Computed values

compound	system	functional	remark	result
Σ57 (445)[1-10] symmetric tilt grain boundary in CsCl-type RuAl	-	r²SCAN	-	minimum Al–Al separation 2.59 Å; shortest Al-Ru contact 2.27 Å; minimum Ru–Ru separation 2.32 Å
Si(100)-(2×1) with one H on each dimer atom and adsorbed H2O	undissociated, 0.85 molecules/nm²	r2SCAN+rVV10 in VASP	not checked against measurements	E_ads (negative for stable adsorption) -0.26 eV
polar Pca2₁ ZrO2 containing Al on 6.25% of cation sites together with compensating O-site vacancies on 1.56% of O sites	(001) film, ε_xx = ε_yy = -1%, single SQS cell (Zr30Al2O63)	HSE06 on r2SCAN+rVV10 geometries	not checked against measurements	calculated bandgap energy (counting any defect levels) 5.2 eV
gas-phase dissociative electron attachment e⁻ + Al(acac)2 → Al(acac) + acac⁻	acac: acetylacetonato	ωB97M-V//ωB97X-D3(BJ)	not checked against measurements	thermodynamic threshold (T = 0 K) 1.89 eV
a-Si2N2O with NH2, OH and NH surface densities of 1.7, 3.4 and 3.4 nm⁻²	reaction O-H* + GeCl4 → O-GeCl3* + HCl, slab cell with a surface area of 1.18 nm²	HSE06-D3(BJ)//r2SCAN+rVV10	not checked against measurements; its edge-sharing tetrahedra may be unusually reactive; one patch of a glass that a learned potential made; the adsorbed by-product has given its proton to another atom; the slab has a lower form	adsorbed-product state energy with respect to the isolated reactants -0.69 eV; ΔE_des (gaseous product) 0.46 eV
surface reaction CH3OH_ads → CH3_ads + OH_ads at the Co/Si-terminated (100) surface of CoSi	-	rev-vdW-DF2	this method missed its lab check	activation barrier relative to the adsorbed reactant 1.43 eV; apparent activation energy relative to the gas-phase reactant 0.60 eV
bare Rh(111)	adsorbed atomic F, coverage 1.01 per nm²	r2SCAN on r2SCAN+rVV10 geometries	-	surface work function in the presence of the adsorbate 5.32 eV
alpha-AlF3 (01-12) slab with one surplus AlF3 formula unit on the surface	reaction Al* + PMe3(g) → Al(PMe3)* at the added Al atom (originally bonded to 5 F), A = 1.92 nm² per surface cell	HSE06-D3(BJ)//r2SCAN+rVV10	not checked against measurements; a state may be metastable	reaction energy of the ligand's uptake -0.99 eV
clean Ru(0001) surface	tetrakis(dimethylamido)hafnium adsorbed on a full inhibitor layer of butylphosphonic acid (bound by BuPO3H2 → PC4H10O3* + ½ H2; 5.7 per nm²), less one molecule per cell,, in-plane cell area 1.57 nm², pressure of the gas 10 Pa	transition-state theory on rev-vdW-DF2//r2SCAN+rVV10	not checked against measurements; the reference layer relaxed to a lower form; with estimated vibrations	log10 θ_eq of the intact molecule at 250 °C, neglecting reactions -10.8
wurtzite GaN	nearest-neighbor Sc_Ga–V_N pair, total magnetic moment 1 μB for q = +2 and 0 μB for q = +1	HSE06 + one-dimensional multiphonon theory	such values missed their lab check badly, and real capture can be far faster	direct MPE hole capture cross section at 300 K (initial charge +1) 9.9e-18 cm²; direct MPE hole capture cross section at 150 K (initial charge +1) 9.6e-19 cm²; direct MPE hole capture cross section at 450 K (initial charge +1) 2.8e-17 cm²; hole capture coefficient C_p at 300 K by direct multiphonon capture, initial charge state +1 1e-10 cm³/s; E_a(σ_p) near 300 K, q = +1 before capture 0.07 eV
La,Ce-codoped polar orthorhombic (Pca2_1) HfO2 with La on 6.25% and Ce on 3.12% of the cation sites and compensating vacancies on 1.56% of the O sites	zero external stress, one Hf29La2CeO63 SQS supercell, one domain, index 1 for the long axis and 3 for the polar axis, pointing along P relative to fluorite	r²SCAN	not checked against measurements	C11 338 GPa; C22 372 GPa; C33 378 GPa; C23 128 GPa; C13 105 GPa; C12 130 GPa
gaseous MnH⁻	anion of: manganese monohydride	ωB97M-V//ωB97X-D3(BJ)	-	GS spin multiplicity 6